First-principles data

Compound	Space group	System	Method	Remark	Result
TaPtCu2	Pmmn	-	DFT (r2SCAN)	-	ρ 14.86 g/cc; mean nearest-neighbour (NN) spacing 2.619 angstrom; a-axis length 4.449 angstrom; unit-cell parameter b 5.483 angstrom; cell length c 4.610 angstrom; average distance from the Pt site to its 12 nearest neighbors 2.711 angstrom
Mn8Ge	I4/mmm	+1.6% biaxial strain in the (001) plane	DFT (LDA)	-	electronic density of states near the Fermi level (within about 0.2 eV) 1.235 states/eV per atom
ordered MgMnS1.5Te0.5	Cm	spins parallel	PBE0	-	largest local magnetic moment (spin contribution) 4.517 μ_B
Ir3Ge	Pm-3m	on the lattice of Ni3Ge	DFT-PBEsol	-	electronic density of states near the Fermi level (within about 0.2 eV) 0.749 states/eV per atom; mean Fermi speed 3.590 10⁵ m/s; G_Hill 309.6 GPa; Young's modulus (Voigt–Reuss–Hill average) 838.2 GPa; elastic stiffness c11 1196 GPa; elastic stiffness c12 834.4 GPa
Hf2RuAl3	P6_3/mmc	+1.2% uniaxial strain along [11-20]	DFT (r2SCAN)	-	electronic density of states near the Fermi level (within about 0.4 eV) 0.679 states/eV per atom; elastic strain energy 1.510 meV/atom; uniaxial tensile stress (negative in compression) 2.464 GPa
HfCuGa	P-62m	-	hybrid DFT (HSE06)	-	average volume per atom 16.1 A^3/atom
BaNiBiO6	P312	-	SevenNet-0 (machine-learned potential)	-	G_Hill 28.65 GPa; Young's modulus (Voigt–Reuss–Hill average) 76.70 GPa; elastic stiffness c11 137.7 GPa; elastic stiffness c12 79.27 GPa; elastic stiffness c13 53.42 GPa; elastic stiffness c33 92.42 GPa
CaCu2In2S5	P1	-	PET-OMAD-S (machine-learned potential)	-	G_Hill 14.09 GPa; Young's modulus (Voigt–Reuss–Hill average) 39.23 GPa; Poisson's ratio (Hill) 0.392; speed of sound (longitudinal, polycrystalline) 4.379 km/s; v_t (polycrystal) 1.844 km/s; Θ_D (elastic) 220.5 K
Rb2AgCoCl6	P-3m1	-	TASK	doubtful	directionally averaged hole effective mass (harmonic mean) 3.510 m_e
Au3Pt4Si	P4/mmm	at 9 GPa	DFT (r2SCAN)	-	average volume per atom 15.2 A^3/atom
TaFe2B	Cmcm	-	PBEsol+DMFT	-	maximum long-time d-shell magnetic moment in the paramagnetic phase 0.835 μ_B; largest instantaneous d-shell magnetic moment 1.906 μ_B; ratio of the quasiparticle effective mass to the band mass 2.171
RbBeP	P63/mmc	-	optPBE-vdW	-	average volume per atom 22.7 A^3/atom
Zr2Ta2NbNi	C2/m	-	DFT (r2SCAN)	-	average distance from the Ni site to its 6 nearest neighbors 2.690 angstrom
NiAuSb4	P4/mmm	-	DFT (r2SCAN)	-	E_f 0.07 eV atom⁻¹
Na2CdMnCl6	R3	-	PET-OMat-S (machine-learned potential)	-	elastic stiffness c44 12.40 GPa; Poisson's ratio (Hill) 0.337; speed of sound (longitudinal, polycrystalline) 4.053 km/s; v_t (polycrystal) 2.010 km/s; Θ_D (elastic) 231.6 K
Zr6PdBi2	P-62m	-	r2SCAN-L	-	E_f -0.39 eV atom⁻¹
PdGaF6	P-1	-	PET-MAD-S 1.6 (machine-learned potential)	-	bulk modulus B_0 42 GPa
C23H12F3NO6Se4	P-1	on the lattice of C23H12F3NO6S4	rVV10	-	directionally averaged hole effective mass (harmonic mean) 2.652 m_e
HgGa2SSe3	P1	-	PBE0	-	calculated band gap 2.64 eV
Ta2Ir5Co	Amm2	-	PBEsol+DMFT	-	maximum long-time d-shell magnetic moment in the paramagnetic phase 0.222 μ_B; largest instantaneous d-shell magnetic moment 1.489 μ_B; ratio of the quasiparticle effective mass to the band mass 1.159
CaGeO3 wollastonite	P-1	-	HSE12s	-	calculated E_g^dir 5.843 eV
PbHgSe2	Amm2	at 4 GPa	DFT (LDA)	-	electronic density of states near the Fermi level (within about 0.2 eV) 0.309 states/eV per atom; mean Fermi speed 4.654 10⁵ m/s
Co4Al3Si	P4/mmm	at 10 GPa	AM05	-	magnetic moment per atom 0.11 μB/atom
CsScCdCl6	P312	-	hybrid DFT (HSE06)	-	calculated E_g^dir 5.209 eV